{"compound": "CdZnI4", "system": "sheet", "method": "GGA-PBE", "ionization energy [eV]": 6.27}